Calculated properties

a free-standing (110) film of 5 cation layers cut from rock salt (Fm-3m) MgO, bare; LDA on r2SCAN+rVV10 geometries (remark: not checked against measurements); specific surface energy (mean of both faces): 2.6 J m⁻²; energy relative to the bulk rock salt (Fm-3m) phase: 794.8 meV per cation; magnitude of the vacuum potential step across the slab: 0.00 eV
α-cristobalite SiO2(101) with 2.4 OSiMe3 and 2.4 OH per nm², B atom (in BCl2; bonded to 2 Cl, and to C of the surface) of reacted BCl3 (split into CH3BCl2 (with CH3 from the slab, with no bond to the surface) and Cl (on Si)), coverage 0.61 per nm²; r2SCAN on r2SCAN+rVV10 geometries (remark: one of several forms of this termination; other products may be lower); Bader charge on B in the ground state: 2.02 e
C2/m β-Ga2O3 with 1.67% W substitution on the Ga sublattice (6.3×10²⁰ dopants/cm³), periodic array of neutral dopants, site beside 6 O, at the undoped r2SCAN lattice, site symmetry m; r²SCAN (remark: not checked against measurements; dopant states pin the Fermi level, so the carrier count is an estimate); SOC-induced change in EF − E_CBM (undoped host, rigid-band approximation, same electron concentration): 0.000 eV
Li4Ba3Bi4 (Immm), r2SCAN structure, axes a < b < c; r2SCAN + SOC + Boltzmann transport with a constant mean free path (remark: the same calculation in r2SCAN missed its lab check; without dispersion, so weakly bound layers or chains may lie too far apart; so anisotropic that a polycrystal's value can lie far from the mean); Hall carrier concentration nH at 295 K (from the magnitude of the mean RH): 0.175 ×10²² cm⁻³; Hall mobility μH at 295 K per nanometer of mean free path: 3.79 cm² V⁻¹ s⁻¹
diamond-cubic Ge (Fd-3m), O on Ge's site, neutral, O relaxed off the site, 1e20 defects/cm³; HSE06 (partly with r2SCAN force constants) + T-matrix and Boltzmann transport (remark: the same calculation in r2SCAN missed its lab check; from a small supercell, whose images affect the defect strongly; rough, as an atom is too loosely held to be harmonic; rough, as it relaxed to another structure than r2SCAN's; that move may be an artifact of one k-point; rough, as its distortion may be an artifact of one k-point); relative decrease in lattice thermal conductivity κL at 300 K: 69 %; increase in thermal resistivity at 300 K: 34 m K/kW
HCl adsorbed on amorphous Ta2O5 with 4.7 OH per nm², coverage 0.79 per nm², intact; r2SCAN+rVV10 (remark: one small patch, and a learned potential made the glass; the surface is metastable, as it has a lower form; at best metastable, as a reacted form is lower in r2SCAN+rVV10); net Bader charge of the adsorbate: -0.04 e; ΔE_vac on adsorption: 0.20 eV
dissociation of PF2 into PF and F in the gas phase; PBE0-D3(BJ)//ωB97X-D3(BJ) (remark: not checked against measurements); energy required to break the bond at T = 0 K: 5.03 eV
pristine W(100), one impact of a neutral 8 eV He atom, incident along the normal, on a line that passes 1.87 Å from W at the top and 1.94 Å from W at the top, slab at 0 K, at the moment of the greatest force on the projectile; PBEsol on r2SCAN geometries (remark: not checked against measurements; one trajectory, not a mean); relative potential energy (reference: substrate at rest, projectile far from the surface): 7.13 eV